Simulation summary

DD-RSH-CAM predicts that a substitutional boron impurity at the hafnium site (B_Hf) in ordered Hf0.5Zr0.5O2 [P-1] (ordered alloy) has a distance from the B atom to its nearest neighbour, O (charge +3) of 1.38 Å, a displacement of the B atom from the lattice site (charge +3) of 1.29 Å, a distance from the B atom to its nearest neighbour, O (charge 0) of 1.35 Å, a displacement of the B atom from the lattice site (charge 0) of 1.32 Å, a distance from the B atom to its nearest neighbour, O (charge -1) of 1.35 Å and a displacement of the B atom from the lattice site (charge -1) of 1.30 Å.